Crystal, Symmetry, System, Theory, Remark, Result
In3Au3Sr, #59, -, r²SCAN, -, bulk elastic modulus 72 GPa
(010) NiErGeSi2 surface, #65, spin-restricted, r²SCAN, -, surface energy 1.54 J/m²
Tb2TeS2, Immm, -, HSE06, 4f levels left out, theoretical energy gap 2.49 eV
Nb4SnSr23O32, #8, -, HSE06, -, mean atomic volume 17.3 A^3/atom